Calculated properties

Q: What does r2SCAN meta-GGA give for a Ga atom (bonded to 4 O; 3.32 Å from the defect) at an O vacancy (charge +2; the missing O was bonded to 1 In, 2 Ga and 1 Zn; nearest metals In at 2.4 Å, Ga at 2.5 Å, Zn at 2.5 Å, Ga at 2.7 Å and Ga at 3.3 Å) in amorphous InGaZnO4 with a low mass density of 5.53 g cm⁻³ (remark: such values missed their lab check; a learned potential made the glass)?
A: The NQCC C_Q for Ga-71 is -15.0 MHz and the quadrupolar asymmetry parameter ηQ is 0.60.

Task: estimate the r2SCAN meta-GGA result for a Ga atom (bonded to 4 O; 2.87 Å from the defect) at an O vacancy holding two H (charge +2; as one H on metal and a hydroxyl; the missing O was bonded to 3 In; nearest metals In at 1.9 Å, In at 2.1 Å, In at 2.3 Å, In at 3.1 Å and Ga at 3.3 Å) in amorphous indium gallium zinc oxide with an atomic ratio of In:Ga:Zn = 2:1:1 (remark: such values missed their lab check; a learned potential made the glass).
Answer: NQCC C_Q for Ga-71 10.5 MHz and quadrupolar asymmetry parameter ηQ 0.71

Task: estimate the LAK on r2SCAN geometries result for a Ga atom (with a share of the trapped electrons; neighbours O at 1.89, 1.95 and 1.96 Å; nearest metal Ga at 2.42 Å; 3.6 Å from the defect) at interstitial H (charge -1; as a hydroxyl; nearest metals Ga at 2.6 Å, Ga at 2.6 Å, Ga at 2.8 Å, Ga at 2.9 Å and Ga at 3.1 Å) in amorphous form of Ga2O3 (remark: such values missed their lab check; a learned potential made the glass; metals trap two of the electrons, and in HSE06 such forms are almost never as stable as charge +1; includes a lasting rearrangement of the glass).
Answer: NQCC C_Q for Ga-71 -27.9 MHz and quadrupolar asymmetry parameter ηQ 0.35